DFT results

* GaAlP2 (I-42d): sX-LDA (remark: doubtful: it includes the strain energy of another functional's geometry) total energy with respect to the P-4m2 structure -1.11 meV atom⁻¹